the reaction AlH2Br* → AlHBr* + H* on Mo(110) was studied in rev-vdW-DF2 (remark: this method missed its lab check), where its barrier height from the adsorbed reactant to the transition state equals 0.02 eV and its energy of the activated complex relative to the reactant in the gas phase equals -3.10 eV. CH3C(CH)OH(ads) → CH2C(CH)OH(ads) + H(ads) on the Ru(0001) surface was studied in rev-vdW-DF2 (remark: this method missed its lab check), where its barrier height from the adsorbed reactant to the transition state equals 0.69 eV. Within optB88-vdW//rev-vdW-DF2, cyclo[C(CH2CH3)CH2CH2CH2CH]* + * → cyclo[C(CH2CH3)CH2CH2CHCH]* + H* over Rh(211) (remark: the same calculation in rev-vdW-DF2 missed its lab check) is found to have a barrier height from the adsorbed reactant to the transition state of 0.38 eV and an energy of the activated complex relative to the reactant in the gas phase of -1.66 eV.